Computed values

MgSn4Se5 (space group R-3m), -0.5% biaxial strain in the (0001) plane; PET-OMat-S (machine-learned potential) (remark: without LO-TO splitting); top optical phonon 230 cm⁻¹
tetragonal BiHf2KO6 (space group P4mm); SOGGA11; energy of formation -2.3 eV per atom